ZrAu2Zn3 (P6/mmm) by r²SCAN → permittivity at 633 nm (ε1) -1.8, permittivity at 633 nm (ε2) 16
Nb8O3(PO4)(P2O7)7 (P1) by r2SCAN shifted to the HSE06 gap → theoretical onset above band gap 0.09 eV, onset of direct absorption at 10 per μm 1.48 eV, direct absorption at 589 nm 0.26 per μm, efficiency of an ideal solar cell 0.5 μm thick by direct absorption 20.0 %
Sr3CaAg2 intermetallic (C2/m) by r²SCAN → volume 38.8 Å³/atom
Hf2Ti intermetallic (Pnma) by r²SCAN → nearest neighbours (Hf–Ti) 2.85 Å
CaInGa intermetallic (P-6m2) by r²SCAN → quadrupole coupling size (Ga) 11.4 MHz, highest NQR line (Ga) 5.71 MHz
gadolinium zirconium oxide Gd2ZrO5 (Cmcm) by r2SCAN shifted to the HSE06 gap → onset of direct absorption at 1 per μm 5.86 eV, theoretical onset above band gap 0.37 eV, onset of direct absorption at 10 per μm 6.35 eV, direct absorption at 589 nm 0.00 per μm, efficiency of an ideal solar cell 0.5 μm thick by direct absorption 0.0 %
Rh2MnAl (P4/mmm) by r²SCAN → formation energy -0.83 eV/atom
C14H10CoN6O4 (Cc) by r2SCAN+rVV10 → electrons per atom (filled shells, N 2p) 3.2, band centre from the valence band top (filled shells, N 2p) -5.93 eV, electrons per atom (filled shells, H 1s) 0.6, band centre from the valence band top (filled shells, H 1s) -6.76 eV
Mg2AgBi (P4/mmm) by r²SCAN → width of hyperbolic range 0.00 eV, mean interband ε2 from 800 to 2500 nm 30
La2SbTe (R-3m) by r2SCAN+rVV10 → nearest neighbours (La–Sb) 3.21 Å, nearest neighbours (La–Te) 3.29 Å
cesium calcium mercury chloride Cs2CaHgCl6 (Fm-3m) by r2SCAN+rVV10 → distance to the next valence band 0.00 eV
Hf5Rh6In (Immm) by r²SCAN → electrons per atom (filled shells, Hf 5d) 2.8, band centre from the Fermi level (filled shells, Hf 5d) -3.37 eV, electrons per atom (filled shells, Rh 4d) 8.3, band centre from the Fermi level (filled shells, Rh 4d) -3.31 eV, electrons per atom (filled shells, In 5s) 1.1, band centre from the Fermi level (filled shells, In 5s) -6.99 eV
W3MoTe4Se4 (P-6m2) by r2SCAN+rVV10 shifted to the HSE06 gap → theoretical onset above band gap 0.86 eV, onset of direct absorption at 10 per μm 1.61 eV, direct absorption at 589 nm 20 per μm, efficiency of an ideal solar cell 0.5 μm thick by direct absorption 10.5 %
Zr6Rh5Au (Immm) by r²SCAN → states at the Fermi level 0.91 per eV per atom
SrCu4Al4 intermetallic (I4/m) by r²SCAN → nearest neighbours (Cu–Al) 2.41 Å, nearest neighbours (Sr–Cu) 3.19 Å
Cu2AgGa intermetallic (Pmmn) by r²SCAN → states at the Fermi level per eV per atom of its element (Cu 3d) 0.11, states at the Fermi level per eV per atom of its element (Ag 4d) 0.068, states at the Fermi level per eV per atom of its element (Ga 4s) 0.096, states at the Fermi level per eV per atom of its element (Ga 4p) 0.49